DFT results

We ran MACE-MPA-0 (machine-learned potential) on Zr2PdLi3Al2 [P3m1, #156] and found that its Voigt–Reuss–Hill shear modulus is 24.38 GPa, its Hill Young's modulus EH is 62.17 GPa, its elastic stiffness constant C11 is 112.8 GPa, its elastic stiffness constant C12 is 50.32 GPa, its elastic stiffness constant C13 is 18.58 GPa and its elastic stiffness constant C33 is 54.84 GPa. When K2HgTiSe4 [I-42m, #121] is calculated with DFT (r2SCAN), the elastic stiffness constant C13 is 12.82 GPa, the elastic stiffness constant C33 is 66.30 GPa, the elastic stiffness constant C44 is 12.69 GPa, the Poisson's ratio from the Hill-averaged bulk and shear moduli is 0.266, the polycrystalline longitudinal elastic wave velocity vl is 3.036 km s⁻¹ and the shear sound speed (polycrystalline) is 1.714 km s⁻¹. When Zr5NbC5 [C2/m, #12] (+1.5% uniaxial strain along [001]) is calculated with DFT (PBEsol), the volume per atom is 13.6 Å^3/atom. When Pd2Bi [Cmc21] (on the lattice of Pd2Sb) is calculated with DFT (r2SCAN), the average nearest-neighbor distance is 2.685 Å and the average distance from the Bi site to the atoms in its nearest-neighbour shell is 2.745 Å. We ran CAM-B3LYP on CaLu2O4 [Fd-3m, #227] and found that its computed minimum direct band gap is 8.564 eV, its Voigt–Reuss–Hill shear modulus is 55.99 GPa, its Hill Young's modulus EH is 146.8 GPa, its elastic stiffness constant C11 is 181.3 GPa, its elastic stiffness constant C12 is 103.5 GPa and its elastic stiffness constant C44 is 71.49 GPa. When Ag2AuCu5 [Amm2, #38] (at 15 GPa) is calculated with DFT (PBEsol), the density of states N(E) averaged over approximately EF ± 0.2 eV is 0.271 states/eV per atom. We ran DFT (PBEsol) on SiAs2O7 [P63/m] and found that its effective mass of electrons is 0.56 m0. We ran TM on Ni6BBi2 [Fm-3m] and found that its volume per atom is 12.8 Å^3/atom. We ran DFT (PBEsol) on TiGaF6 [R-3, #148] and found that its bulk modulus B is 28 GPa. When SiCl4 [I-43m, #217] (at 1 GPa) is calculated with HSE06+BSE, the optical transition energy (median) is 9.786 eV. We ran SevenNet-l3i5 (machine-learned potential) on MnFePtNi9 [P4mm, #99] and found that its Voigt–Reuss–Hill shear modulus is 77.63 GPa, its Hill Young's modulus EH is 206.1 GPa, its elastic stiffness constant C11 is 262.1 GPa, its elastic stiffness constant C12 is 171.8 GPa, its elastic stiffness constant C13 is 165.6 GPa and its elastic stiffness constant C33 is 263.9 GPa. When SiGeC2 [P3m1, #156] (at 4 GPa) is calculated with SevenNet-l3i5 (machine-learned potential), the volume per atom is 11.1 Å^3/atom. We ran rev-vdW-DF2 on Hf3SnS5Te3 [P3m1, #156] and found that its volume per atom is 25.3 Å^3/atom. When BaSiO3 [P212121] is calculated with DFT (PBEsol), the effective mass of electrons is 0.42 m0. We ran r2SCAN+SOC on TiIn [P4/mmm, #123] and found that its density of states N(E) averaged over approximately EF ± 0.2 eV is 1.157 states/eV per atom. We ran r2SCAN+rVV10 on Pb2H4O2SSe [Pc] and found that its ΔEf is -0.31 eV/atom.